Formula	System	Functional	Remark	Result
gaseous MoCl(NCMe)	name: (acetonitrile)chloromolybdenum	CCSD(T)//ωB97X-D3(BJ)	not checked against measurements; a ground state's spin is unsure; the ion may have a lower form	EA (adiabatic, to the rearranged anion) 1.60 eV
gaseous GeH2(hmds)	name: (bis(trimethylsilyl)amido)dihydridogermanium	ωB97M-V//ωB97X-D3(BJ)	not checked against measurements	adiabatic electron affinity (AEA) 1.98 eV